Simulation summary

According to r2SCAN, an O atom (neighbours Zn at 1.82 Å (which has 4 O), Zn at 1.89 Å (4 O), Zn at 1.91 Å (4 O); 2.63 Å from the defect) at an O vacancy (charge +2; the missing O was bonded to 1 Ga and 2 Zn; nearest metals Zn at 1.9 Å, Ga at 2.4 Å, Zn at 2.5 Å, Ga at 2.8 Å and Zn at 3.6 Å) in amorphous In-Ga-Zn oxide (In:Ga:Zn = 1:3:6) (remark: not checked against measurements; a learned potential made the glass; without the cell's charged background, about 0.2 eV higher per unit of positive charge; with the core hole its sign may differ) has an initial-state chemical shift of the O 1s binding energy from its mean in the defect-free film of -0.80 eV and an O 1s binding energy shift in the initial-state approximation, relative to the same atom without the defect of -0.86 eV. At the LAK on r2SCAN geometries level, an O atom (bonded to 2 In and 1 Zn; 1.68 Å from the defect) at interstitial H (charge -1; as a hydroxyl; nearest metals Ga at 2.5 Å, In at 2.6 Å, Zn at 2.8 Å, In at 3.0 Å and In at 3.1 Å) in amorphous InGaZnO4 of low density (5.24 g/cm³) (remark: such values missed their lab check; a learned potential made the glass; metals trap two of the electrons, and in HSE06 such forms are almost never as stable as charge +1) shows a ¹⁷O quadrupole coupling constant (C_Q) of 3.15 MHz. According to PBE0-D3(BJ)//ωB97X-D3(BJ), the product complex of the gas-phase reaction HN(CH3)2 + Si(OH)3(Si(OH)3) → SiH(OH)3 + Si(OH)3(N(CH3)2) (singlet; second reactant: a molecular model of an oxygen vacancy, which is an Si-Si bond; surface modeled: silica) (remark: not checked against measurements) has a ΔH_298 with respect to the isolated reactants of -132.3 kJ mol⁻¹. According to r2SCAN, an added Ru atom in a-SiCN:H (H content 39 at.%) (E$_F$ at midgap) (remark: not checked against measurements; the glass is a bond-switching model) has a charge state with the lowest formation energy of 0.00 e. According to PBE0-D3(BJ)//ωB97X-D3(BJ), the gas-phase dissociative electron attachment e⁻ + PbOCl2 → PbOCl + Cl⁻ (remark: not checked against measurements) has a minimum energy thermochemically required for the reaction at 0 K of -1.93 eV. According to optB88-vdW//r2SCAN+rVV10, H2 adsorbed on a full inhibitor layer of ethanol (bound by EtOH + OH* → C2H5O* + H2O; 3.4 per nm²) on amorphous SiO$_2$ surface bearing 4.1 OH groups per nm² (1.45 nm² surface unit cell) (remark: r2SCAN+rVV10 missed its lab check on layers' densities and losses; one patch of a glass that a learned potential made; the slab has a lower form) has a ΔE$_{ads}$ for the molecularly adsorbed state (negative = stable) of -0.17 eV. At the PBE0-D3(BJ)/SMD//B3LYP-D4 level, the aqueous cleavage of the Zr-N bond of Zr(OH)3-NH2 (a cluster model of the oxidised surface of a nitride of Zr) by HF with H3O⁺ (3 further explicit waters, etchant at 1 mol/L, its parts already together, a path on which the metal first binds the new group) (remark: this method missed its lab check; includes the metal's uptake of water; the metal may hold too few waters) shows a G(reactant complex) − G(separated reactants) at 25 °C of -140.5 kJ mol⁻¹, a free energy of the Zr–F bond-forming transition state TS1 relative to the isolated reactants at 25 °C of -92.2 kJ mol⁻¹, a ΔG(separated reactants → intermediate) at 25 °C, with the bond still intact and a new ligand other than water on the metal of -163.3 kJ mol⁻¹, a Gibbs free energy of TS2 (Zr–N bond cleavage) relative to the separated reactants at 25 °C of -118.9 kJ mol⁻¹ and a Gibbs free energy of the product complex relative to the separated reactants at 25 °C of -173.1 kJ mol⁻¹. According to transition-state theory on HSE06-D3(BJ)//r2SCAN+rVV10, the reaction H* + H* → H2(g) (recombinative desorption) at two neighbouring rebonded atoms at a step's foot (Si-H and Si-H) on hydrogen-covered silicon (001)-2×1 surface containing rebonded SB steps (surface cell area 4.73 nm²) (remark: r2SCAN+rVV10 missed its lab check on barriers) has a log10 of the rate constant in s⁻¹ at 400 °C of -2.9, a log10 of the rate constant in s⁻¹ at 600 °C of 1.0, a log10 of the rate constant in s⁻¹ at 800 °C of 3.5 and a log10 of the rate constant in s⁻¹ at 1000 °C of 5.2. According to one-shot HSE06 on r2SCAN+rVV10 orbitals and geometries, a free-standing (011) slab of monoclinic (P21/c) ZrO$_2$ with 8 cation layers (double-sided HF adsorption, 1 per side per 38 Å² cell) (remark: not checked against measurements) has a γ$_{surf}$ (mean of both faces, relative to the crystal and free HF at 0 K) of 0.34 J/m^2, a ΔE vs. bulk m-phase (P21/c) and free HF at 0 K of 101.6 meV per cation and an adsorption energy per HF relative to the bare film (negative if favorable) of -2.706 eV. According to r2SCAN+rVV10, a Cl atom (bonded to Mo, and to Ni of the surface) of intact adsorbed MoCl5 on pristine (010) facet of Pnma NiSi (smallest lattice constant b) (adsorbed at an areal density of 0.89/nm²) (remark: the thin slab distorts; the surface is metastable, as it has a lower form; partly dissociated, with a bond stretched by over 18%; at best metastable, as a reacted form is lower) has a bond distance R(Cl–Mo) of 2.41 Å, a Cl–Ni bond length to the surface of 2.26 Å and a vertical offset Δz from the highest non-H atom of the pre-adsorption surface of 2.4 Å. According to PBEsol on r2SCAN+rVV10 geometries, a free-standing (100) slab of monoclinic (P21/c) Hf$_{0.5}$Zr$_{0.5}$O$_2$ with 6 cation layers (alternating Hf/Zr layers, coverage of 1 NH$_3$ per 27 Å² surface cell on each side) (remark: not checked against measurements; sensitive to the arrangement of H) has an absolute vacuum-level difference between the two surfaces of 0.00 eV. At the ωB97X-D3(BJ) level, gaseous W(C6H6)⁻ (doublet, anion of: (benzene)tungsten) (remark: a ground state's spin is unsure) shows a distance from the tungsten centre to a ligand carbon atom of 2.193 Å. At the DD-RSH-CAM level, the Cr interstitial (Cr$_{\mathrm{i}}$) in rhombohedral Bi$_2$Te$_3$ (remark: a lower state may be missing; this method missed its lab check on levels) shows a zero-phonon energy for hole capture at a centre of charge +1 of 0.52 eV, an E$_{rel}$ (h⁺ capture at q = +1) of 0.14 eV, a peak emission energy E$_{em}$ for hole capture at charge +1 (if radiative) of 0.38 eV and a full width at half maximum of the emission band at 300 K for hole capture at charge +1 of 0.20 eV. At the rev-vdW-DF2 level, the decomposition of adsorbed Ta(cyclo[CCHCHCHCH]) to an adsorbed tantalum atom and adsorbed cyclo[CCHCHCHCH] on the aluminum-terminated (110) surface of Al$_3$Ta (remark: this method puts whole depositions too far uphill) shows a ΔE$_{rxn}$ (species adsorbed separately) of 2.19 eV. According to ωB97X-D3(BJ), gaseous CHClI2⁺ (doublet, rearranged, cation of: chlorodiiodomethane) has a ZPE correction of 0.498 eV, a lowest harmonic vibrational frequency of 149 cm⁻¹ and a maximum harmonic vibrational wavenumber of 3209 cm⁻¹. According to B2GP-PLYP-D3(BJ)//ωB97X-D3(BJ), the unimolecular gas-phase decomposition of Co(SiCl$_3$)(CO)$_3$ to Co(CO)$_3$ + SiCl$_3$ (remark: not checked against measurements; the double hybrid and the other functionals disagree; spin-contaminated) has a dissociation energy at 0 K of 3.94 eV. At the ωB97M-V/C-PCM//B3LYP-D4 level, Si–N bond cleavage by aqueous OH⁻ in the silicon nitride cluster model Si(NH$_2$)$_2$F-N(SiH$_3$)$_2$ (3 additional explicit water molecules, 1 M etchant, associative mechanism) (remark: this method missed its lab check) shows a G(reactant complex) − G(separated reactants) at 25 °C of 41.1 kJ mol⁻¹, a first transition-state free energy with respect to infinitely separated reactants (silicon–oxygen bond formation and hydrogen transfer, 25 °C) of 48.9 kJ mol⁻¹, a Gibbs energy of the addition intermediate at 25 °C measured from the isolated reactants of -9.6 kJ mol⁻¹, a Gibbs free energy of TS2 (Si–N bond cleavage) relative to the separated reactants at 25 °C of 37.2 kJ mol⁻¹ and a Gibbs free energy of the product complex relative to the separated reactants at 25 °C of -28.4 kJ mol⁻¹. According to r2SCAN+rVV10, C2H6 adsorbed on bare Ir(111) (coverage 0.98 per nm², intact) (remark: this method missed its lab check) has an E$_{ads}$ (negative for stable adsorption) of -0.35 eV. At the rev-vdW-DF2 level, SiCl$_2$CH$_3$(ads) on Mo$_3$Si(110) with Si termination shows a shortest interfacial Si–Mo bond, adsorbate Si to surface Mo of 2.52 Å, a shortest interfacial Cl–Mo bond, adsorbate Cl to surface Mo of 2.64 Å, a C–H bond length in the adsorbate of 1.10 Å, a C–Si bond length in the adsorbate of 1.88 Å and a longest intra-adsorbate Si-Cl bond length of 2.28 Å. At the HSE06-D3(BJ)//r2SCAN+rVV10 level, the etch step ClF3(g) → ClF2 (near the surface, with no covalent bond to it) + F (on 1 B), where the ClF2 is held as an anion (ClF3 breaking its Cl-F bond) on monolayer h-BN (1.35 nm² supercell) (remark: its electronic state is in doubt) shows a theoretical band gap of the thin slab with adsorbed products, including surface states of 0.62 eV. According to LAK on r2SCAN geometries, an In atom (bonded to 5 O; 3.65 Å from the defect) at an O vacancy holding one H (charge +1; as H on metal; the missing O was bonded to 3 In; nearest metals In at 2.0 Å, In at 2.3 Å, In at 2.4 Å, In at 3.1 Å and In at 3.6 Å) in non-crystalline In–Ga–Zn oxide with [In]:[Ga]:[Zn] = 10:1:1 (remark: such values missed their lab check, which had only other elements; a learned potential made the glass) has a ¹¹⁵In quadrupolar coupling constant C_Q of -127 MHz. According to HSE06, an O-site vacancy next to an O-site vacancy (VO–VO) in Si$_2$N$_2$O in Cmc2$_1$ (lowest formation energy configuration for each q) (remark: its two charges lie on unlike sites or axes; not checked against measurements) has a (+2/0) CTL above the VBM of 1.30 eV, a pressure dependence of the (+2/0) level above E$_V$, d(E$_T$ − E$_V$)/dP of -37 meV/GPa and a d[E$_C$ − ε(+2/0)]/dP of 95 meV/GPa. At the rev-vdW-DF2 level, Mo((CH3)3CNH2)N adsorbed on Mo/N-terminated β-Mo2N(001) shows a nearest-neighbour distance from adsorbate Mo to surface Mo of 2.43 Å, a shortest interfacial Mo–N bond, adsorbate Mo to surface N of 2.62 Å, a shortest interfacial N–Mo bond, adsorbate N to surface Mo of 2.10 Å, a C–C bond distance in the adsorbate of 1.53 Å, a longest intra-adsorbate Mo-N bond length of 2.23 Å and a C–N bond length in the adsorbate of 1.51 Å. According to ωB97M-V//ωB97X-D3(BJ), dissociative electron capture by MgBr(OH) in the gas phase giving MgBr + OH⁻ (remark: not checked against measurements) has a minimum energy thermochemically required for the reaction at 0 K of 2.94 eV.